Computed values

formula & symmetry & case & method & remark & top optical phonon [cm⁻¹] \\
\hline
Na2H2SSe & Pm, monoclinic & - & SevenNet-l3i5 (machine-learned potential) & doubtful: it relaxed to a cell whose proportions differ from the given one's by over 8%; without LO-TO splitting & 2552 \\
CrMn2Ru & Fm-3m, cubic & on the lattice of CrMn2Ni & MACE-MPA-0 (machine-learned potential) & without LO-TO splitting & 220 \\
YV2Ge2 & I4/mmm & - & DFT-r2SCAN & without LO-TO splitting & 299 \\
AuCuIn4 & P4/mmm, tetragonal & +0.5% biaxial strain in the (110) plane & DFT-PBEsol & without LO-TO splitting & 165 \\